Within Boltzmann transport with scattering in proportion to the density of states (r2SCAN's bands fitted to HSE06's, with spin-orbit coupling), Na₂ZnSiTe₄ (I4̄2m) (temperature: 900, bands: hse06, doping: 19) is found to have a Seebeck coefficient with 10¹⁹ electrons per cm³ at 900 K, with scattering in proportion to the density of states of -228 μV/K and a Seebeck coefficient with 10¹⁹ holes per cm³ at 900 K, with scattering in proportion to the density of states of 422 μV/K.
MgGaO(BO₃) (Pnma) (temperature: 900, bands: hse06, doping: 19) was studied in Boltzmann transport with scattering in proportion to the density of states (r2SCAN's bands fitted to HSE06's, with spin-orbit coupling), where its Seebeck coefficient with 10¹⁹ electrons per cm³ at 900 K, with scattering in proportion to the density of states equals -281 μV/K and its Seebeck coefficient with 10¹⁹ holes per cm³ at 900 K, with scattering in proportion to the density of states equals 547 μV/K.
AgZn₂InSe₄ (I4̄2m) (temperature: 900, bands: hse06, doping: 19) was studied in Boltzmann transport with scattering in proportion to the density of states (r2SCAN's bands fitted to HSE06's, with spin-orbit coupling), where its Seebeck coefficient with 10¹⁹ electrons per cm³ at 900 K, with scattering in proportion to the density of states equals -130 μV/K and its Seebeck coefficient with 10¹⁹ holes per cm³ at 900 K, with scattering in proportion to the density of states equals 375 μV/K.